Simulation summary

crystal	system	method	remark	0 K bond dissociation energy [eV]
the gas-phase dissociation Te(NMe2)(OH) → Te(NMe2) + OH	-	CCSD(T)//ωB97X-D3(BJ)	not checked against measurements	2.80
cleavage of the C$_{2}$F$_{4}$–F bond in gas-phase C$_{2}$F$_{5}$	parent molecule: pentafluoroethyl radical	B2GP-PLYP-D3(BJ)//ωB97X-D3(BJ)	not checked against measurements	3.11
gas-phase dissociation HCOOMe → O2CH + CH3	parent molecule: methyl formate	B2GP-PLYP-D3(BJ)//ωB97X-D3(BJ)	not checked against measurements	3.88
gas-phase dissociation Si(vinyl)F → Si(vinyl) + F	-	r2SCAN-D4//ωB97X-D3(BJ)	not checked against measurements	6.11